Calculated properties

Compound	Space group	System	Method	Remark	Result
La3Cu4Al2In2	Fmm2	-	DFT (PBEsol)	-	DOS within ~0.4 eV of E_F 0.503 states/eV per atom; excess enthalpy over a mechanical mixture of I-43m La3Cu4Al4 and I-43m La3Cu4In4 3.141 meV per atom
Pt1 V7	Im-3m	Fe-for-Pt substitution, 1 of 4 replaced	HSE06 hybrid DFT	doubtful: the average over energy may be far from the value at the Fermi level itself, and can even change the other way	DOS within ~0.4 eV of E_F 0.790 states/eV per atom
Mo4 Si8 V19 Zr1	I-4m2	-	DFT (PBEsol)	-	DOS within ~0.4 eV of E_F 1.075 states/eV per atom
Nb5 Ru1	C2/m	-	HSE12s	-	DOS within ~0.4 eV of E_F 0.705 states/eV per atom
MgPt2Ga	I4/mmm	neutral Ga vacancy, 32-atom cell	optB88-vdW	-	DOS within ~0.4 eV of E_F 0.229 states/eV per atom
Al16 Ni7 Ti6	Fm-3m	Co-for-Ni substitution (site 1 of 2), 1 of 7 replaced	DFT-LDA	-	DOS within ~0.4 eV of E_F 0.434 states/eV per atom
1T-silicon ditelluride	P-3m1	-	rMS-RPBEl	doubtful	DOS within ~0.4 eV of E_F 0.368 states/eV per atom
C7 Ta4 Ti3	R3m	Hf-for-Ti substitution (site 2 of 3), 11.1% Hf-doped	DFT (PBEsol)	-	DOS within ~0.4 eV of E_F 0.282 states/eV per atom
Nb5As4	I4/m	Sc substituting for Nb (12-fold site), 1 in 15	DFT (PBEsol)	-	DOS within ~0.4 eV of E_F 0.506 states/eV per atom
B2 Ba2 Pt7 Sr1	C2/m	neutral native B interstitial, supercell of 36 atoms	HSE06 hybrid DFT	-	DOS within ~0.4 eV of E_F 0.228 states/eV per atom
C1 Ge1 Ru2 Y1	Cmcm	-	BLYP	-	DOS within ~0.4 eV of E_F 0.615 states/eV per atom
Al1 N1 Ti1	I-4m2	-	DFT (PBEsol)	-	DOS within ~0.4 eV of E_F 0.585 states/eV per atom
Au3 Mn1 Pd12	P4/mmm	-	r2SCAN meta-GGA	-	DOS within ~0.4 eV of E_F 1.016 states/eV per atom; largest local magnetic moment (spin contribution) 4.271 μ_B
Ir1 Zr3	C2	Co-for-Ir substitution, 1 of 8 replaced	vdW-DF3-opt2	-	DOS within ~0.4 eV of E_F 1.185 states/eV per atom
C4 Nb1 Si3	Pm	neutral C-on-Si antisite defect (site 1 of 6), supercell of 32 atoms	r2SCAN meta-GGA	-	DOS within ~0.4 eV of E_F 0.200 states/eV per atom
Hf2MoPt	P4/mmm	neutral Pt vacancy, 32-atom cell	r2SCAN meta-GGA	-	DOS within ~0.4 eV of E_F 0.668 states/eV per atom
As1 Sb3 Y4	Cmmm	Sn-for-As substitution, 1 of 4 replaced	HSE06 hybrid DFT	-	DOS within ~0.4 eV of E_F 0.141 states/eV per atom
Ca2Mg3Zn	R-3m	In substituting for Zn, 1 in 4	r2SCAN meta-GGA	-	DOS within ~0.4 eV of E_F 0.588 states/eV per atom
Mo2 Ta3	R-3m	-	WC	-	DOS within ~0.4 eV of E_F 0.761 states/eV per atom
Ba6Sr8Ni	R-3	-	DFT (PBEsol)	-	DOS within ~0.4 eV of E_F 1.338 states/eV per atom; G_Hill 6.41 GPa; E_Hill 16.22 GPa; C11 23.69 GPa; C12 7.04 GPa; C13 3.90 GPa
C1 Cr1 N1 Nb1	R3m	Mo-for-Nb substitution, 1 of 7 replaced	r²SCAN+rVV10	doubtful	DOS within ~0.4 eV of E_F 0.229 states/eV per atom; degree of spin polarisation around E_F -39.07 %; M_tot per cell 13.21 μ_B; largest local magnetic moment (spin contribution) 2.262 μ_B
B2 Ir3 Y1	P6/mmm	S-for-B substitution, 1 of 12 replaced	OFR2	-	DOS within ~0.4 eV of E_F 0.329 states/eV per atom
hexagonal Mn3Ge	P63/mmc	Rh substituting for Ge, 1 in 6	r2SCAN meta-GGA	-	DOS within ~0.4 eV of E_F 0.688 states/eV per atom; degree of spin polarisation around E_F -40.54 %; M_tot per cell 68.28 μ_B; largest local magnetic moment (spin contribution) 3.816 μ_B
LaIrCoSi2	I-4m2	Zn substituting for Co, 1 in 5	HSE06 hybrid DFT	-	DOS within ~0.4 eV of E_F 0.291 states/eV per atom